Computed values

DD-PBE0 on HSE06 geometries gives Mg on Hf's site next to Nb on Hf's site in monoclinic HfO2 in P21/c (charge -2, spin 1/2, about C1 symmetry) an integrated spin density summed over all Hf sites of 0.04 electrons, an integrated spin density summed over all Mg sites of 0.00 electrons, an integrated spin density summed over all Nb sites of 0.77 electrons and an integrated spin density summed over all O sites of 0.19 electrons.